compound & symmetry & system & theory & remark & result \\
\hline
VRu2Si & Fm-3m & at 7.5 GPa & DFT-HSE06 & not the ground state & density of states within about 0.2 eV of the Fermi level 0.408 states/eV per atom; spin polarisation near the Fermi level 99.68 %; largest spin moment on one atom 1.113 μB \\
MgZnSSe & P-4m2 & +3% biaxial strain in the (001) plane & r2SCAN+D4 & - & lowest optical phonon at the zone centre (negative if imaginary) 60.48 cm⁻¹; mean electronic relative permittivity 4.918; long-wavelength refractive index (mean over directions) 2.218; birefringence (extraordinary less ordinary index) -0.062 \\
InSr2SbO6 & C2/m, no. 12 & - & TASK & doubtful & hole mass (harmonic mean over directions) 1.756 m_e \\
Au3K2Cs & P4/mmm, no. 123 & - & rSCAN & doubtful: the gap is so narrow that the bands may be inverted & hole mass (harmonic mean over directions) 0.147 m_e \\